compound, space group, system, theory, remark, result
RhCo, I41/amd, -, r2SCAN, doubtful, bulk modulus 222 GPa
La6Sb2AsBr6, "P-31m, no. 162", -, optB88-vdW, doubtful: it includes the strain energy of another functional's geometry, energy of mixing from La2SbBr2 and La2AsBr2 in the P-3m1 structure 6.308 meV/atom
BaH2SiP4O14, P-1, "Ge substituting for P (site 2 of 2), 1 in 8", HSE06, -, substitution energy 5.30 eV
ZrPd2Au, "I4/mmm, no. 139", -, HISS, -, density of states within about 0.4 eV of the Fermi level 0.262 states/eV per atom
Na5Cl4Br, C2/m, "(110) surface, 15.1 Å film", r2SCAN+D4, -, surface energy 0.48 J/m2
TiNi7, Fm-3m, "Hf substituting for Ti, 1 in 4", HSE06, doubtful: it includes the strain energy of another functional's geometry, substitution energy -0.33 eV
InGa5Te3Se3, "Cm, no. 8", "2D sheet, thickness 1 layer", r2SCAN+D3(BJ), -, computed smallest direct gap 1.967 eV
FeCu3O6, "Cmmm, no. 65", "N substituting for O (NO) (4-fold site), 1 out of 18", BEEF-vdW, not the ground state, density of states within about 0.4 eV of the Fermi level 0.553 states/eV per atom; spin polarisation near the Fermi level 5.88 %; net spin moment of the cell 6.731 μB; largest spin moment on one atom 3.075 μB